Calculated properties

HSE06 predicts that an O vacancy with 2 N in place of 2 O beside it near the interface of amorphous HfO2 on amorphous In2O3 (1.0 Å into the amorphous HfO2 from interface 1) (remark: one site in one model; one charge is only metastable; involves a charge at which two N have bonded as N2 or its anion; the defect moves or rebonds away from this site; includes a wider rearrangement of the stack; an unsure charge correction; its depth differs with its charge; this method missed its lab check) has a defect level (+5/+2) above E_V of a-In₂O₃ of 2.69 eV.